Simulation summary

- Ge3SnTe4 (space group R3m), Hg(Ge) defect, site fraction 1/12: HSE06 hybrid DFT calculated energy gap between occupied and unoccupied states 0.000 eV
- FMoO4Sc (space group C2/m), neutral F(i) defect, 28-atom supercell: DFT-LDA (remark: doubtful) calculated energy gap between occupied and unoccupied states 0.188 eV
- F6K2Pd (space group P-3m1), Cu(Pd) defect, site fraction 1/6: HSE06 hybrid DFT calculated energy gap between occupied and unoccupied states 1.163 eV, net magnetic moment of the simulation cell (spin only) 1 μ_B, max. atomic spin moment m_s 0.547 μ_B
- Re2SSe3 (space group P-1), P(Se) defect (site 2 of 3), site fraction 1/18: rev-vdW-DF2 calculated energy gap between occupied and unoccupied states 0.113 eV
- CGe6Si5Sn2 (space group P1), neutral C(Ge) defect (site 5 of 6), 28-atom supercell: vdW-DF2 calculated energy gap between occupied and unoccupied states 0.000 eV
- Na2NiO2 (space group Cmc21), Cr substituting for Ni, 1 in 6: GGA-PBEsol calculated energy gap between occupied and unoccupied states 0.184 eV
- MgGeP2 (space group I-42d), Pt substituting for Mg, 1 in 8: M06-SX calculated energy gap between occupied and unoccupied states 0.962 eV
- Ru7SSi8 (space group P1), long dopant–dopant distance: r2SCAN meta-GGA calculated energy gap between occupied and unoccupied states 0.000 eV
- Ge7Si6Sn3 (space group Cm), neutral Si(Ge) defect (site 1 of 7), 48-atom supercell: rev-vdW-DF2 calculated energy gap between occupied and unoccupied states 0.000 eV
- Al5As2InN4 (space group R3), Zn(Al) defect (site 2 of 3), site fraction 1/10: r2SCAN+D3(BJ)-ATM calculated energy gap between occupied and unoccupied states 0.000 eV
- As6In8PSb (space group Cm): HSE06 hybrid DFT calculated energy gap between occupied and unoccupied states 0.162 eV
- GaIn5PSb5 (space group Cm): DFT-LDA calculated energy gap between occupied and unoccupied states 0.000 eV
- Cd6Se5Te (space group Pm), Ga(Cd) defect (site 5 of 6), site fraction 1/12: GGA-PBEsol calculated energy gap between occupied and unoccupied states 0.000 eV
- cristobalite-type NOP (space group I2_12_12_1), neutral V(P) defect, 48-atom supercell: DD-RSH-CAM calculated energy gap between occupied and unoccupied states 2.931 eV, net magnetic moment of the simulation cell (spin only) 1 μ_B, max. atomic spin moment m_s 0.393 μ_B
- As2Te3, Cl substituting for Te (3-fold site) in a sheet, 16.7% Cl: HSE06 hybrid DFT calculated energy gap between occupied and unoccupied states 0.000 eV
- Zn2SiO4 (space group I-42d), Te substituting for Zn, 1 in 8: HSE06 hybrid DFT calculated energy gap between occupied and unoccupied states 2.614 eV
- Ba3NaO6Ta (space group R-3c), Hf(Ta) defect, site fraction 1/4: DD-PBE0 calculated energy gap between occupied and unoccupied states 0.000 eV, net magnetic moment of the simulation cell (spin only) 1 μ_B, max. atomic spin moment m_s 0.113 μ_B
- Ca5S6Sr (space group C2/m), As(S) defect (site 2 of 2), site fraction 1/24: DD-r2SCANH calculated energy gap between occupied and unoccupied states 1.972 eV, net magnetic moment of the simulation cell (spin only) 1 μ_B, max. atomic spin moment m_s 0.577 μ_B
- MnO5SiZn (space group P-1), neutral V(O) defect (site 5 of 5), 32-atom supercell: DD-r2SCANH (remark: not the ground state) calculated energy gap between occupied and unoccupied states 2.271 eV, net magnetic moment of the simulation cell (spin only) 14 μ_B, max. atomic spin moment m_s 3.445 μ_B
- As3In8PSb4 (space group Cm): rev-vdW-DF2 calculated energy gap between occupied and unoccupied states 0.000 eV
- NaCl-type SeSn, P(Sn) defect, site fraction 1/16: HSE06 hybrid DFT calculated energy gap between occupied and unoccupied states 0.000 eV
- Mn4O8Sn (space group C2/m): GGA-PBEsol (remark: not the ground state) calculated energy gap between occupied and unoccupied states 0.177 eV
- Hf2S3Se (space group P3m1), As(S) defect (site 1 of 6), doped with 16.7% arsenic: HSE06+D3(BJ) calculated energy gap between occupied and unoccupied states 0.000 eV
- In5Ga3Te4Se4 (space group P3m1), I substituting for Se (site 2 of 4), 1 in 12: rVV10 calculated energy gap between occupied and unoccupied states 0.000 eV
- beta-GaS (space group P6_3/mmc), Ge(S) defect, site fraction 1/16: rVV10 calculated energy gap between occupied and unoccupied states 0.000 eV
- Al2Ga3In3Sb8 (space group Cm), neutral F(i) defect, 48-atom supercell: GGA-PBEsol calculated energy gap between occupied and unoccupied states 0.000 eV
- GaIn3P2Sb2 (space group P1), Sn(Sb) defect (site 2 of 2), site fraction 1/8: MS1 calculated energy gap between occupied and unoccupied states 0.000 eV
- Al2O3 (space group Pbcn), Mo(Al) defect, doped with 12.5% molybdenum: TM calculated energy gap between occupied and unoccupied states 1.710 eV
- Si17TlW9 (space group C2): DFT-LDA calculated energy gap between occupied and unoccupied states 0.000 eV
- IrMgScZr (space group F-43m), Pb(Mg) defect, site fraction 1/8: HSE06 hybrid DFT calculated energy gap between occupied and unoccupied states 0.000 eV
- Pb2Se5Sn4Te (space group P3m1), neutral Pb(i) defect, 36-atom supercell: AM05 (remark: doubtful: a label or description may not fit the structure that was computed) calculated energy gap between occupied and unoccupied states 0.046 eV
- beta-InSe (space group P6_3/mmc), Zn(Se) defect, site fraction 1/16: vdW-DF2 calculated energy gap between occupied and unoccupied states 0.000 eV